Simulation summary

MgHgSe2 (No. 31), substitutional Cl on the Se site (next to 1 Hg and 3 Mg), 1/16 substitution by DFT (r2SCAN) -> substitution energy E_sub -0.1 eV
1T-TiS2 (P-3m1), Lu substituting for Ti, 1 in 9 by DFT (LDA) (remark: doubtful: it includes the strain energy of another functional's geometry) -> substitution energy E_sub -0.1 eV
LaY3Ga4 (P4/mmm), Al substituting for Ga, 1 in 16 by DFT (r2SCAN) -> substitution energy E_sub 0.5 eV
SnGe5Si8 (No. 44), substitutional P on the Ge site (site 3 of 5), 1/10 substitution by DFT (r2SCAN) (remark: doubtful) -> substitution energy E_sub 0.5 eV